MACE-MPA-0 (machine-learned potential) gives the (110) surface of CsNaMgO2 (space group C2/c) (10.0 Å film) a surface energy γ of 0.28 J m⁻².